Al0.4375Ga0.5625N/Al0.8125Ga0.1875N on AlN(0001) by HSE06+SOC (remark: this method failed a lab check: barrier for holes) => VBM of Al0.4375Ga0.5625N relative to Al0.8125Ga0.1875N 0.393 eV
BaTiO3/PbTiO3 heterojunction, strained to SrTiO3 (001) by a dielectric-dependent hybrid+SOC => VBM of BaTiO3 relative to PbTiO3 -0.886 eV, calculated E_g(BaTiO3) 3.20 eV, calculated E_g(PbTiO3) 2.41 eV
AlGaN (12.5% Al)/AlGaN (93.75% Al) heterojunction, strained to GaN (0001) by HSE06+SOC (remark: this method failed a lab check: barrier for holes) => VBM of Al0.125Ga0.875N relative to Al0.9375Ga0.0625N 0.369 eV
Cd0.3125Mg0.6875S/In0.0625Al0.4375Ga0.5As0.8125P0.1875 on Zn0.125Mg0.875S(110) by HSE06+SOC => VBM of Cd0.3125Mg0.6875S relative to In0.0625Al0.4375Ga0.5As0.8125P0.1875 -1.92 eV, calculated E_g(Cd0.3125Mg0.6875S) 3.51 eV, calculated E_g(In0.0625Al0.4375Ga0.5As0.8125P0.1875) 1.88 eV